First-principles data

| formula | symmetry | method | electron DP constant [eV] |
|---|---|---|---|
| MgBe2Te3 | Cc | strained cells' levels (r2SCAN, without spin-orbit coupling) | 1.6 |
| Be2Sn2As3P | C2 | strained cells' levels (r2SCAN, without spin-orbit coupling) | 1.3 |
| Cs2Te3 | Cmc2_1, no. 36 | strained cells' levels (r2SCAN, without spin-orbit coupling) | 1.1 |
| rock-salt lead sulfide | - | strained cells' levels (r2SCAN, without spin-orbit coupling) | 0.8 |